Calculated properties

## Sr3BO3P [P63/mmc, no. 194]
r2SCAN results
E_form: -2.57 eV per atom